Simulation summary

## polar orthorhombic (Pca21) Hf$_{0.75}$Zr$_{0.25}$O$_{2}$ with Ba on 3.12% of the cation sites and compensating vacancies on 1.56% of the O sites, mechanically free, single SQS configuration Hf$_{23}$Zr$_{8}$BaO$_{63}$, uniform polarization flip, spacer layers turn polar and polar layers turn into spacers
DFT (PBEsol) results
remark: not checked against measurements
energy of the reversed state relative to the start, with the dopants left in place: 26.7 meV per formula unit
spontaneous polarization (half the charge switched along c): 49.2 μC/cm²

## the gas-phase silylation Cu(acac)2 + SiH2Cl2 → Cu(SiHCl2)(acac) + Hacac, Hacac: acetylacetone (enol), acac: acetylacetonate
ωB97X-D3(BJ) results
activation entropy at 298 K and 1 bar (from separated reactants, doublet path): -156.8 J/(mol K)
zero-point contribution to the activation enthalpy (from separated reactants, doublet path): -6.4 kJ/mol

## AlCl₃* → AlCl₂* + Cl* step on Al/Ni-terminated NiAl(110) carrying 1.2 preadsorbed N,N'-diisopropylacetamidinate (iPr-amd) ligands per nm², 1.64 nm² cell, iPr-amd: N,N'-diisopropylacetamidinate
rev-vdW-DF2 results
remark: this method missed its lab check on clean surfaces' barriers; the barrier may be too high, as the path starts above the reactants' lowest state; the clean surface's cell may differ in width
energy of the transition state less that on the clean surface, both relative to the gas: 0.19 eV

## amorphous ternary oxide containing indium and gallium in a mole ratio of 2 to 1, O atom (bonded to 3 In and 1 Ga at 1.91 to 2.47 Å), pristine structure from quench run 6
LAK on r2SCAN geometries results
remark: such values missed their lab check; a learned potential made the glass
quadrupole coupling C_Q of ¹⁷O: 1.94 MHz

## nonpolar orthorhombic Pbcn polymorph of Hf$_{0.5}$Zr$_{0.5}$O$_{2}$ in which Sc occupies 3.12% of the metal positions and F occupies 1.56% of the anion positions, stress-free, Zr$_{16}$Hf$_{15}$ScO$_{63}$F SQS supercell, one configuration
r2SCAN meta-GGA results
remark: not checked against measurements
energy relative to the polar Pca21 phase: 50.9 meV per formula unit

## the reaction Ir(EtCp)(cod)* + O* → Ir(EtCp)* + cyclo[CH(O)CH2CH2CHCHCH2CH2CH]* on Ir(211), cod: 1,5-cyclooctadiene
harmonic transition-state theory on RPBE//rev-vdW-DF2 results
remark: an adsorbate's ring lies on the surface, and has nearly left its metal; the barrier may be far too high, as the path may not begin at the reactant's lowest pose; only an estimate, as no saddle converged
log10 of the forward rate constant in s⁻¹ (200 °C, per site at unit coverages): -13.1
log10 of the forward rate constant in s⁻¹ (300 °C, per site at unit coverages): -8.2
log10 of the forward rate constant in s⁻¹ (400 °C, per site at unit coverages): -4.8
log10 of the backward rate constant in s⁻¹ (300 °C, per site at unit coverages): -19.7

## Si$_{3}$H$_{8}$* → SiH$_{3}$SiHSiH$_{3}$* + H* step on Si-terminated t-MoSi$_{2}$(112) at a C$_{6}$H$_{6}$ precoverage of 1.8 nm⁻², surface cell area 1.65 nm²
r2SCAN+rVV10//rev-vdW-DF2 results
remark: the same calculation in rev-vdW-DF2 missed its lab check on clean surfaces' barriers; an adsorbed state may be short-lived
reverse activation barrier from the separately adsorbed products: 1.46 eV

## amorphous ternary oxide containing gallium and zinc in a mole ratio of 5 to 1, Ga atom (with a share of the trapped electrons; neighbours O at 1.87, 1.87 and 1.94 Å; nearest metal Ga at 2.39 Å; 1.63 Å from the defect) at an O vacancy with one H 2.2 Å away (charge -1; as H on metal; the missing O was bonded to 2 Ga and 1 Zn; the metals nearest to the vacant site are Ga at 1.6 Å, Ga at 1.7 Å, Zn at 2.4 Å, Ga at 3.0 Å and Ga at 3.1 Å)
HSE06 on r2SCAN geometries results
remark: such values missed their lab check; a learned potential made the glass; metals trap two of the electrons
quadrupole coupling C_Q of ⁷¹Ga: -22.2 MHz
field-gradient asymmetry η: 0.83

## gaseous Hf(OMe)3(OSiMe3), name: trimethoxo(trimethylsiloxo)hafnium
binary-encounter-Bethe (BEB) theory on Hartree-Fock orbitals with an ωB97M-V threshold results
remark: not checked against measurements
peak total electron-impact ionization cross section: 29.6 Å²
electron energy at the peak of the ionization cross section: 80 eV

## uncovered, distorted (100) face of TaN in its cubic phase, C atom (bonded to 3 H and C) of intact adsorbed EtCOOH, adsorbed at an areal density of 0.65/nm²
r2SCAN on r2SCAN+rVV10 geometries results
remark: the thin slab distorts; the surface is metastable, as it has a lower form; at best metastable, as a reacted form is lower
Bader charge of C (ground state): 0.01 e
Bader charge of C (with the core hole, counting its charge): -1.14 e
adsorbate's gain of Bader electrons with the core hole (which overstates the charge transfer): 0.46

## protolytic elimination of HI from HfI$_{4}$ + HBr to form HfBrI$_{3}$ in the gas phase
PBE0-D3(BJ)//ωB97X-D3(BJ) results
remark: the same calculation in ωB97M-V missed its lab check on transition metals' reaction enthalpies
reaction enthalpy at 298 K: -12.0 kJ/mol

## cubic HfN (Fm$\bar{3}$m), La diffusing by the vacancy mechanism, on the Hf sublattice, in a pair with one Hf vacancy
RPBE on r2SCAN geometries results
remark: not checked against measurements; activation energies built on it missed their lab check
migration barrier (in all three dimensions): 4.16 eV
top of the highest hop in which the guest moves (above the lowest guest-vacancy pair): 3.38 eV

## non-polar orthorhombic (Pbcn) HfO2 with uncompensated vacancies on 1.56% of the O sites, clamped to the polar phase's (001) plane at 0% biaxial strain, in its own lowest orientation, Hf32O63 cell
r2SCAN+rVV10 results
mean Bader charge of Hf: 2.70 e
mean Bader charge of O: -1.37 e

## bare amorphous InGaZnO$_{4}$ plus 1.7 HBr/nm², recoil ejection of Br from the surface, Br atom 0.52 Å below the topmost atom, with 1 Br-Ga bond to the surface, 4.917 eV recoil along the outward surface normal, 1.16 nm² cell, 0 K, single trajectory
r2SCAN molecular dynamics results
remark: a learned potential made the glass
gain in potential energy (at 176.8 fs): 3.81 eV

## cubic C (Fd$\bar{3}$m), substitutional Os, charge +1, spin 1/2, about D2d symmetry, nucleus: C with 3 C at 1.51 to 1.52 Å and 1 Os at 1.83 Å, 1.83 Å from the atom with the most spin, mean of 4 alike
DD-PBE0 on HSE06 geometries results
isotropic ¹³C hyperfine coupling a: -13.7 MHz
axial ¹³C hyperfine coupling b (A∥ = a + 2b): 1.31 MHz
net spin on the atom (in its Voronoi cell): 0.014 electrons

## gaseous PdF3, name: palladium trifluoride
G0W0@ωB97X-D3(BJ)//ωB97X-D3(BJ) results
remark: not checked against measurements
binding energy of occupied level 13 (counted from the highest, with levels of like energy grouped): 17.7 eV
binding energy of occupied level 14 (counted from the highest, with levels of like energy grouped): 18.1 eV
binding energy of occupied level 15 (counted from the highest, with levels of like energy grouped): 35.7 eV
binding energy of occupied level 16 (counted from the highest, with levels of like energy grouped): 36.5 eV

## zincite (ZnO), As dopant on an O site, net magnetization 1 μB (q = 0), 0 μB (q = -1)
DD-r2SCAN results
remark: such values missed their lab check
relaxation energy (charge 0, from the geometry of charge -1): 0.65 eV
Huang Rhys factor (charge 0, from the geometry of charge -1): 20
effective phonon energy (charge 0, along the 0/-1 configuration coordinate): 25 meV
relaxation energy (charge -1, from the geometry of charge 0): 0.66 eV
Huang Rhys factor (charge -1, from the geometry of charge 0): 20
effective phonon energy (charge -1, along the 0/-1 configuration coordinate): 26 meV

## atomic B adsorbed on Ru(0001) precovered with 23.6 B per nm², 1.02 nm² cell
rev-vdW-DF2 results
remark: the surface itself rearranges; the layer has a lower arrangement that the search missed; the search may have missed a lower arrangement of the layer
net Bader charge on the adsorbate: -0.05 e
work function change on adsorption: -0.14 eV
highest harmonic wavenumber of the adsorbate: 865 cm-1

## 4H-SiC, C self-interstitial adjacent to a vanadium dopant on a Si site, 4H polytype, charge 0, spin 1/2, on the quasi-cubic site of Si, about Cs symmetry, nucleus: C with 3 Si at 1.85 to 1.86 Å and 1 V at 1.97 Å, 1.97 Å from the atom with the most spin, mean of 2 alike
HSE06 hybrid DFT results
isotropic ¹³C hyperfine coupling a: -13.3 MHz
axial ¹³C hyperfine coupling b (A∥ = a + 2b): 1.93 MHz
net spin on the atom (in its Voronoi cell): -0.003 electrons
net s spin on the atom (in its PAW sphere): -0.002 electrons
net p spin on the atom (in its PAW sphere): -0.011 electrons

## Si DB backed by three O atoms near the Si(110)/SiO$_{2}$ interface, 4.3 Å into the amorphous SiO2 from interface 2, total charge 0, reaction: Si• + H2O → Si-OH + H
HISS results
remark: one path at one site in one model; an end point may not be fully relaxed; the climb out of an intermediate well exceeds this barrier; more than one step, with one saddle converged; not checked against measurements
reverse barrier: 0.89 eV

## 2H-AlN, Si dopant on an Al site adjacent to a Si dopant on an Al site, charge 0, atom: N with 1 Si at 1.71 Å and 2 Al at 1.86 Å, 1.7 Å from the defect
HSE06 ΔSCF on r2SCAN geometries results
remark: such values missed their lab check
core-level N 1s binding-energy shift (relative to the perfect crystal): -0.49 eV

## wurtzite GaN (P6$_{3}$mc), N self-interstitial adjacent to a Sc dopant on a Ga site, net magnetization 1 μB (q = 0), 0 μB (q = -1)
r2SCAN + one-dimensional multiphonon theory with HSE06 coupling results
remark: such values missed their lab check badly, and real capture can be far faster
direct multiphonon capture cross-section at 300 K (electron capture at charge 0): 4.9e-16 cm²

## Al(N(CH$_{3}$)$_{2}$)2Cl on D023-ZrAl$_{3}$(110), Al-terminated
rev-vdW-DF2 results
remark: this method missed its lab check
adsorption energy (negative if bound): -3.01 eV
formation energy (against Al(s), CH4(g), NH3(g), HCl(g) and H2(g)): -0.82 eV

## hydroxylated bixbyite Y$_{2}$O$_{3}$ (111) surface, bridging OH density 3.1 nm⁻², following replacement of 1.0 OH nm⁻² by Br, 1.94 nm² surface cell
r2SCAN+rVV10 results
highest occupied level of the slab's upper half (relative to vacuum): -5.89 eV
lowest unoccupied level of the slab's upper half (relative to vacuum): -1.61 eV

## wet-etch step in which H$_{3}$PO$_{4}$ in water breaks the Ga-Sb bond of the GaSb cluster model GaCl$_{2}$(H$_{2}$O)-SbH$_{2}$, 1 M etchant, 3 more waters treated explicitly, bond from the metal to the incoming group forms first
ωB97M-V/C-PCM//B3LYP-D4 results
remark: this method missed its lab check; the metal has fewer neighbors than in many solids, so may react far more easily than its film; the metal may hold too few waters; ωB97M-V's barriers on metals are below measured ones
Gibbs energy barrier at 25 °C (largest rise from the reactants or any minimum reached first): 103.9 kJ/mol
log10 of the Eyring rate per bond in s⁻¹ (25 °C, 1 mol/L of etchant): -5.4

## bare bixbyite In2O3(111), etch step *InCl + HCl(g) → *InCl-Cl + H (on 1 O) (HCl splitting its H-Cl bond; once the site has reacted with 1 HCl), 1.78 nm² cell
RPBE//r2SCAN+rVV10 results
remark: not checked against measurements
adsorption energy before reaction (negative if bound): 0.07 eV

## cristobalite-like GeSe2 (I-42d), Cu on Ge's site, with the pure elements as reservoirs
rev-vdW-DF2 with HSE06 band edges results
remark: not checked against measurements
formation energy with Fermi level in mid gap: 1.73 eV
most stable charge with Fermi level in mid gap: -1 e

## interstitial Rh in amorphous ZrO$_{2}$, q = +3, midgap Fermi level, mean over the most stable site in each supercell
r2SCAN+rVV10 on r2SCAN geometries results
remark: not checked against measurements; a learned potential made the glass
solution energy (against bulk Rh): 1.66 eV
solution energy (against a free Rh atom): -4.13 eV

## initially clean α-MoO$_{3}$(010) surface after adsorption of 10.8 HF molecules per nm², 1.29 nm² surface cell
r2SCAN+rVV10 results
remark: a rebuilt layer, which a real surface needn't reach; from a provisional projection; the slab may be too thin
mean ICOHP of the intact back bonds to O before the modification (surface Mo bonded to 1 F of the added atoms): -5.58 eV
mean ICOHP of the intact back bonds to O after the modification (surface Mo bonded to 1 F of the added atoms): -6.74 eV

## the gas-phase abstraction AlH(CH3)2 + Br → AlH(CH2)(CH3) + HBr
ωB97M-V//ωB97X-D3(BJ) results
Eckart tunneling factor at the highest transition state (100 °C): 1
Eckart tunneling factor at the highest transition state (200 °C): 1
Eckart tunneling factor at the highest transition state (300 °C): 1
Eckart tunneling factor at the highest transition state (400 °C): 1

## ferroelectric Pca2_1 Hf$_{0.5}$Zr$_{0.5}$O$_{2}$(001) film sandwiched between Ti-terminated TiN(111) electrodes under short-circuit conditions, 8 cation planes thick, ordered alloy, rock-salt TiN strained to fit the film, abrupt single-domain model, polarization counted from cubic fluorite, with Zr in place of all the outermost cations at its top interface, polarized toward the top interface, at the interface that the polarization points toward
r2SCAN+rVV10 results
remark: not checked against measurements; the film reconstructed here
distance from the film's outermost cations to the electrode's first plane: 2.58 Å
buckling of the electrode's first plane: 0.29 Å
Bader charge of the nearer half of the electrode: 5.73 e/nm²
mean Bader charge of the film's outermost O: -1.42 e
greatest height of the film's O beyond its outermost cations: 1.50 Å

## α-cristobalite SiO$_{2}$(101) surface with 2.4 OSi(CH3)3 and 2.4 OH groups per nm², C atom (in a molecule with no bond to the surface; bonded to H, C and N; 0.2 Å above the adsorbate-free surface's top heavy atom) of intact adsorbed imidazole, adsorbed at an areal density of 0.61/nm²
r2SCAN on r2SCAN+rVV10 geometries results
remark: one of several forms of this termination
Bader charge of C (ground state): 0.54 e
Bader charge of C (with the core hole, counting its charge): -0.76 e
adsorbate's gain of Bader electrons with the core hole (which overstates the charge transfer): 0.09